## SiHCl$_{3}$(a) → SiHCl$_{2}$(a) + Cl(a) on Si-terminated TaSi$_{2}$(10$\bar{1}$2) predosed to a coverage of 6.5 I atoms/nm², 1.53 nm² cell
rev-vdW-DF2 results
remark: this method missed its lab check on clean surfaces' barriers; the surface itself rearranges; the layer rearranges into a higher form than its reference, and a lower one may exist; the search may have missed a lower arrangement of the layer; it binds differently on the clean surface
energy of the transition state less that on the clean surface, both relative to the gas: 2.33 eV

## the reaction Cu(dmap)2* → Cu(dmap)* + dmap* on Al-terminated θ-CuAl2(001) precovered with 5.5 CH3 per nm², 1.83 nm² cell, dmap: 1-dimethylamino-2-propoxide
rev-vdW-DF2 results
remark: this method missed its lab check on clean surfaces' barriers; the surface itself rearranges; the layer rearranges into a higher form than its reference, and a lower one may exist; the clean surface's value is doubtful
energy of the transition state less that on the clean surface, both relative to the gas: 1.21 eV

## reaction CH3* → CH2* + H* on Al-terminated Al3Ti(110) precovered with 8.6 CH3 per nm², 1.4 nm² cell
optB88-vdW//rev-vdW-DF2 results
remark: the same calculation in rev-vdW-DF2 missed its lab check on clean surfaces' barriers; the layer has a lower arrangement that the search missed; the surface itself rearranges; the layer rearranges into a lower form than its reference; the layer is metastable; only an estimate, as no saddle converged
energy of the transition state less that on the clean surface, both relative to the gas: 0.97 eV

## the reaction Rh(hfac)(CO)2* → Rh(CO)2* + hfac* on Rh(111) precovered with 10.2 Si per nm², 1.57 nm² cell, hfac: hexafluoroacetylacetonate
RPBE//rev-vdW-DF2 results
remark: it binds differently on the clean surface
energy of the transition state less that on the clean surface, both relative to the gas: -1.36 eV

## the reaction Ir(hfac)(CO)2* → Ir(CF3C(O)CC(CF3)O)(CO)2* + H* on Ir(211) precovered with 4.4 Al per nm², 1.82 nm² cell, hfac: hexafluoroacetylacetonate
optB88-vdW//rev-vdW-DF2 results
remark: the same calculation in rev-vdW-DF2 missed its lab check on clean surfaces' barriers; the barrier may be too high, as the path starts above the reactants' lowest state; the clean surface's value is doubtful
energy of the transition state less that on the clean surface, both relative to the gas: -1.57 eV

## SiH$_{3}$N(CH$_{3}$)$_{2}$* → SiH$_{2}$N(CH$_{3}$)$_{2}$* + H* step on Si-terminated t-MoSi$_{2}$(112) at a CO precoverage of 8.1 nm⁻², 1.24 nm² cell
rev-vdW-DF2 results
remark: this method missed its lab check on clean surfaces' barriers; the layer has a lower arrangement that the search missed; the surface itself rearranges; counts from the reactant's rearranged layer; the top may be too high, as its layer is in a higher form than the reactant's; may include a further rebuilding of the surface; only an estimate, as no saddle converged; it binds differently on the clean surface
energy of the transition state less that on the clean surface, both relative to the gas: 1.54 eV

## the reaction Si2Cl6* → 2 SiCl3* on Si-terminated CoSi2(111) precovered with 16.1 Si per nm², 1.12 nm² cell
r²SCAN+rVV10//rev-vdW-DF2 results
remark: the same calculation in rev-vdW-DF2 missed its lab check on clean surfaces' barriers; a lower path, on which other bonds change too, may exist; only an estimate, as no saddle converged; the clean surface's value is doubtful
energy of the transition state less that on the clean surface, both relative to the gas: -0.20 eV

## reaction IrF6* → IrF5* + F* on Si-terminated IrSi(011) (axes b < a < c) precovered with 3.8 N(CH3)2 per nm², 1.57 nm² cell
rev-vdW-DF2 results
remark: this method missed its lab check on clean surfaces' barriers; the layer rearranges into a higher form than its reference, and a lower one may exist; the clean surface's value is doubtful
energy of the transition state less that on the clean surface, both relative to the gas: -0.06 eV

## reaction AlH3(N(CH3)3)* → AlH2(N(CH3)3)* + H* on Al/Ni-terminated NiAl(110) precovered with 1.2 iPr-dad per nm², 1.64 nm² cell, iPr-dad: 1,4-diisopropyl-1,4-diazabutadiene
optB88-vdW//rev-vdW-DF2 results
remark: the same calculation in rev-vdW-DF2 missed its lab check on clean surfaces' barriers; the clean surface's cell may differ in width
energy of the transition state less that on the clean surface, both relative to the gas: 0.08 eV

## CH$_{3}$OH* → CH$_{3}$O* + H* step on an Ru(0001) slab with 1.9 chd per nm² already adsorbed, 1.59 nm² cell, chd: 1,3-cyclohexadiene
r²SCAN+rVV10//rev-vdW-DF2 results
remark: the same calculation in rev-vdW-DF2 missed its lab check on clean surfaces' barriers; the clean surface's cell may differ in width
energy of the transition state less that on the clean surface, both relative to the gas: 0.02 eV

## SiH$_{2}$Cl$_{2}$* dissociation to SiH$_{2}$Cl* + Cl* over I-precovered (5.9 nm⁻²), Si-terminated C54-TiSi$_{2}$(111), 1.36 nm² cell
rev-vdW-DF2 results
remark: this method missed its lab check on clean surfaces' barriers; the layer has a lower arrangement that the search missed; the surface itself rearranges; counts from the reactant's rearranged layer; the saddle is mainly another motion than the bond's breaking; it binds differently on the clean surface; the clean surface's value is doubtful
energy of the transition state less that on the clean surface, both relative to the gas: 1.19 eV

## reaction Ru(Me-amd)2(CO)2* → Ru(CH3NC(CH3)NCH2)(Me-amd)(CO)2* + H* on Al-terminated RuAl(100) precovered with 13.6 H per nm², 1.61 nm² cell, Me-amd: N,N'-dimethylacetamidinate
r²SCAN+rVV10//rev-vdW-DF2 results
remark: the same calculation in rev-vdW-DF2 missed its lab check on clean surfaces' barriers; it binds differently on the clean surface
energy of the transition state less that on the clean surface, both relative to the gas: -2.18 eV

## the reaction SiH2I2* → SiHI2* + H* on Co/Si-terminated CoSi(100) precovered with 3.2 Me-amd per nm², 1.56 nm² cell, Me-amd: N,N'-dimethylacetamidinate
optB88-vdW//rev-vdW-DF2 results
remark: the same calculation in rev-vdW-DF2 missed its lab check on clean surfaces' barriers; the layer has a lower arrangement that the search missed; the barrier may be too low, as DFT didn't follow the whole path; it binds differently on the clean surface; the clean surface's cell may differ in width; the clean surface's value is doubtful
energy of the transition state less that on the clean surface, both relative to the gas: 1.86 eV

## (CH$_{3}$)$_{3}$CNH$_{2}$(ads) → (CH$_{3}$)$_{3}$CNH(ads) + H(ads) on Mo(110) at a F precoverage of 10.7 nm⁻², 1.12 nm² cell
optB88-vdW//rev-vdW-DF2 results
remark: the same calculation in rev-vdW-DF2 missed its lab check on clean surfaces' barriers; the layer has a lower arrangement that the search missed; the layer rearranges into a higher form than its reference, and a lower one may exist
energy of the transition state less that on the clean surface, both relative to the gas: 0.07 eV

## the reaction Sc(MeCp)3* → Sc(MeCp)2* + (MeCp)* on Al/Sc-terminated Al3Sc(111) precovered with 6.9 CH3 per nm², 2.03 nm² cell
RPBE//rev-vdW-DF2 results
remark: only an estimate, as no saddle converged; it binds differently on the clean surface; the clean surface's value is doubtful
energy of the transition state less that on the clean surface, both relative to the gas: 2.18 eV

## reaction WBr₅* + Si* → WBr₄* + SiBr* on Si-terminated tetragonal WSi₂(112) precovered with 14.5 Si per nm², cell cross-section 1.24 nm^2
r²SCAN+rVV10//rev-vdW-DF2 results
remark: the same calculation in rev-vdW-DF2 missed its lab check on clean surfaces' barriers; the surface itself rearranges; the search may have missed a lower arrangement of the layer; only an estimate, as no saddle converged
energy of the transition state less that on the clean surface, both relative to the gas: 0.65 eV

## reaction Rh(CH2CHCH2)(CO)2* → Rh(CH2CHCH2)(CO)* + CO* on Si-terminated MnP-type RhSi(011) (axes b < a < c) precovered with 7.6 CH3 per nm², 1.58 nm² cell
rev-vdW-DF2 results
remark: this method missed its lab check on clean surfaces' barriers; the barrier may be far too high, as the path may not begin at the reactant's lowest pose; the layer rearranges into a higher form than its reference, and a lower one may exist; the search may have missed a lower arrangement of the layer; the clean surface's value is doubtful
energy of the transition state less that on the clean surface, both relative to the gas: 2.35 eV

## dissociation of adsorbed SiH$_{3}$Cl into SiH$_{3}$* and Cl* on Si-terminated NbSi$_{2}$(10$\bar{1}$2) bearing 7.8 CH$_{3}$O per nm², 1.53 nm² cell
rev-vdW-DF2 results
remark: this method missed its lab check on clean surfaces' barriers; the saddle has no imaginary mode on a rigid slab; the surface itself rearranges; the layer rearranges into a higher form than its reference, and a lower one may exist; the barrier may be too low, as DFT didn't follow the whole path; it binds differently on the clean surface
energy of the transition state less that on the clean surface, both relative to the gas: 2.34 eV

## the reaction NiCp(NO)* → Ni(NO)* + (Cp)* on Ni/Si-terminated NiSi(111) precovered with 7.8 Ni per nm², 1.16 nm² cell
optB88-vdW//rev-vdW-DF2 results
remark: the same calculation in rev-vdW-DF2 missed its lab check on clean surfaces' barriers; it binds differently on the clean surface
energy of the transition state less that on the clean surface, both relative to the gas: -1.07 eV

## reaction Rh(Cp)* → Rh(cyclo[CCHCHCHCH])* + H* on Al/Rh-terminated RhAl(110) precovered with 3.0 Cl per nm², 1.01 nm² cell
rev-vdW-DF2 results
remark: this method missed its lab check on clean surfaces' barriers; it binds differently on the clean surface
energy of the transition state less that on the clean surface, both relative to the gas: 0.10 eV

## the reaction MoOCl* → MoO* + Cl* on Si-terminated Mo3Si(110) precovered with 14.8 Si per nm², 1.35 nm² cell
r²SCAN+rVV10//rev-vdW-DF2 results
remark: the same calculation in rev-vdW-DF2 missed its lab check on clean surfaces' barriers; the layer has a lower arrangement that the search missed; the surface itself rearranges
energy of the transition state less that on the clean surface, both relative to the gas: -0.62 eV

## TaI* → Ta* + I* elementary step on the (110) facet of Al$_{3}$Ta (Al termination, 9.3 C/nm² precoverage), 1.4 nm² cell
RPBE//rev-vdW-DF2 results
remark: the layer has a lower arrangement that the search missed; the surface itself rearranges; counts from the reactant's rearranged layer; the search may have missed a lower arrangement of the layer; may include a further rebuilding of the surface
energy of the transition state less that on the clean surface, both relative to the gas: -2.18 eV

## the reaction NiCp(NO)* → Ni(NO)* + (Cp)* on Si-terminated NiSi2(111) precovered with 7.8 Cl per nm², 1.15 nm² cell
RPBE//rev-vdW-DF2 results
remark: the surface itself rearranges; the layer rearranges into a higher form than its reference, and a lower one may exist; the clean surface was searched harder than the layer; only an estimate, as no saddle converged; it binds differently on the clean surface
energy of the transition state less that on the clean surface, both relative to the gas: 3.16 eV